Computed values

| formula | space group | functional | bulk modulus K [GPa] |
|---|---|---|---|
| YInN2 | Pmmm | SevenNet-l3i5 (machine-learned potential) | 158 |
| Ba6Pd2Zn | P-31m | MACE-MPA-0 (machine-learned potential) | 14 |
| La2Ir2RuNi | C2/m | SevenNet-l3i5 (machine-learned potential) | 142 |
| C40 TaGe2 | P6422 | r2SCAN meta-GGA | 164 |